## ordered Sn0.1Si0.9 (I-4), neutral Si-on-Sn antisite (Si_{Sn}), 40-atom host supercell
vdW-DF-C09 results
computed largest gap near E_F: 0.536 eV
computed electronic gap between occupied and empty levels: 0.536 eV